Computed values

(0001)-oriented GaN with OH (θ = 0.75) and H₂O (θ = 0.25) preadsorbed on separate top Ga atoms, plus HF adsorbed at an areal density of 5.7 × 10¹⁴ cm⁻², 1.05 nm² cell
functional: rev-vdW-DF2//r²SCAN+rVV10
remark: a rebuilt layer, which a real surface needn't reach; the polar slab has an unscreened field; the starting surface has a lower form
E_vac(modified) − E_vac(unmodified), each relative to the potential deep in the slab: 0.76 eV

diamond(100)-(2×1), with one H on each dimer atom, after adsorbing 2.0 HF per nm², 1.01 nm² cell
functional: rev-vdW-DF2//r²SCAN+rVV10
remark: a rebuilt layer, which a real surface needn't reach; r2SCAN+rVV10 missed its lab check on level shifts
E_vac(modified) − E_vac(unmodified), each relative to the potential deep in the slab: 0.73 eV

Ge(110), with one H on each top Ge atom, after adsorbing 2.2 HCl per nm², 1.36 nm² cell
functional: HSE06//r²SCAN+rVV10
remark: a rebuilt layer, which a real surface needn't reach; r2SCAN+rVV10 missed its lab check on level shifts
E_vac(modified) − E_vac(unmodified), each relative to the potential deep in the slab: 0.60 eV

a rearranged form of amorphous Al2O3 with OH, after replacing 0.9 OH per nm² by Br, 1.11 nm² cell
functional: rev-vdW-DF2//r²SCAN+rVV10
remark: a rebuilt layer, which a real surface needn't reach; one patch of a glass that a learned potential made
E_vac(modified) − E_vac(unmodified), each relative to the potential deep in the slab: 0.67 eV